{"compound": "MgPbSSe", "space_group": "P3m1", "method": "PBEsol", "static k value": 10}
{"compound": "LiPSe2", "space_group": "Cc", "system": "with the lattice vectors of LiAsSe2", "method": "PBE", "remark": "doubtful", "static k value": 14}
{"compound": "ZrGeO4", "space_group": "Cmmm", "system": "at 3 GPa", "method": "PBEsol", "static k value": 23}
{"compound": "MgZnO2", "space_group": "P4/mmm", "system": "-1.5% uniaxial strain along [110]", "method": "PBEsol", "static k value": 16}
{"compound": "sodium silver fluoride NaAgF2", "space_group": "P4/mmm", "method": "PBEsol", "static k value": 9}
{"compound": "ordered Mg0.25Cd0.25Zn0.5O", "space_group": "Amm2", "method": "PBE", "remark": "doubtful", "static k value": 10}
{"compound": "indium gallium aluminum nitride InGaAlN3", "space_group": "P3m1", "method": "PBEsol", "remark": "doubtful", "static k value": 11}
{"compound": "ordered Ge0.5Si0.5O2", "space_group": "Cmmm", "system": "+1.2% uniaxial strain parallel to [100]", "method": "r²SCAN", "static k value": 12}